Calculated properties

Within GGA-PBEsol, thortveitite-type Sc2Ge2O7 (C2/m) (+3% biaxial strain in the (100) plane, other dimensions held) (remark: without LO-TO splitting) is found to have a highest optical phonon frequency at Γ of 939 cm-1.

YCuAl$_5$ (P4/mmm) was studied in SevenNet-l3i5 (machine-learned potential) (remark: without LO-TO splitting), where its highest optical phonon frequency at Γ equals 312 cm-1.

Within GGA-PBEsol, Fr$_2$LuAgBr$_6$ (Fm-3m) (+1.5% uniaxial deformation along [110]) (remark: without LO-TO splitting) is found to have a highest optical phonon frequency at Γ of 183 cm-1.

Within HSE, CdAs$_2$ (I4$_1$22) (+1.6% uniaxial deformation along [001]) (remark: without LO-TO splitting) is found to have a highest optical phonon frequency at Γ of 264 cm-1.

Within r2SCAN+D3(BJ)-ATM, LaHfNbO$_6$ (P-31c) (biaxial ε$_∥$ = -1%, (0001) plane) (remark: without LO-TO splitting) is found to have a highest optical phonon frequency at Γ of 730 cm-1.

TiCuB (Cmcm) was studied in GGA-PBEsol (remark: without LO-TO splitting), where its highest optical phonon frequency at Γ equals 875 cm-1.

Au4CuIn (P3m1) was studied in SevenNet-0 (machine-learned potential) (remark: without LO-TO splitting), where its highest optical phonon frequency at Γ equals 186 cm-1.

Within GGA-PBEsol, CaYCuZn (F-43m) (remark: without LO-TO splitting) is found to have a highest optical phonon frequency at Γ of 205 cm-1.

AgHgInSe3 (Cm) was studied in r²SCAN (remark: without LO-TO splitting), where its highest optical phonon frequency at Γ equals 215 cm-1.

TaNbSb$_2$O$_{10}$ (Amm2) was studied in HSE (remark: without LO-TO splitting), where its highest optical phonon frequency at Γ equals 1000 cm-1.

YMnAl$_2$ (Cmcm) was studied in r²SCAN (remark: without LO-TO splitting), where its highest optical phonon frequency at Γ equals 360 cm-1.

TlScS$_2$ (P6$_3$/mmc) was studied in r²SCAN (remark: without LO-TO splitting), where its highest optical phonon frequency at Γ equals 370 cm-1.

Within PET-OMAD-S (machine-learned potential), Sb$_3$AlAs$_4$ (P3m1) (same cell size and shape as In$_3$AlAs$_4$) (remark: without LO-TO splitting) is found to have a highest optical phonon frequency at Γ of 319 cm-1.

Within GGA-PBEsol, Ca2AuAs (R3m) (on the lattice of Ba2AuAs) (remark: without LO-TO splitting) is found to have a highest optical phonon frequency at Γ of 185 cm-1.

Al$_3$NP$_2$ (P-4m2) (+1.5% uniaxial deformation along [001]) was studied in r²SCAN (remark: without LO-TO splitting), where its highest optical phonon frequency at Γ equals 607 cm-1.

Within PET-MAD-S 1.6 (machine-learned potential), MgLaY (Cmcm) (remark: without LO-TO splitting) is found to have a highest optical phonon frequency at Γ of 205 cm-1.

Pb$_2$Ge$_2$STe$_3$ (R3m) was studied in r²SCAN (remark: without LO-TO splitting), where its highest optical phonon frequency at Γ equals 203 cm-1.

TiRhBi (F-43m) was studied in LDA (remark: without LO-TO splitting), where its highest optical phonon frequency at Γ equals 217 cm-1.

CuAlSTe (I2$_1$2$_1$2$_1$) was studied in r²SCAN (remark: without LO-TO splitting), where its highest optical phonon frequency at Γ equals 391 cm-1.

Ti$_2$WNi (Fm-3m) was studied in GGA-PBEsol (remark: without LO-TO splitting), where its highest optical phonon frequency at Γ equals 279 cm-1.

Within LDA, Al$_4$NAs$_2$P (I-4) (remark: without LO-TO splitting) is found to have a highest optical phonon frequency at Γ of 591 cm-1.

Within GGA-PBEsol, InB$_4$P$_3$As$_2$ (R3m) (under 1.5 GPa pressure) (remark: without LO-TO splitting) is found to have a highest optical phonon frequency at Γ of 774 cm-1.

BaSrS$_2$O$_8$ (R-3) was studied in vdW-DF-cx (remark: without LO-TO splitting), where its highest optical phonon frequency at Γ equals 1099 cm-1.

Within GGA-PBEsol, Cs$_2$K$_2$BeAs$_2$ (R-3m) (remark: without LO-TO splitting) is found to have a highest optical phonon frequency at Γ of 775 cm-1.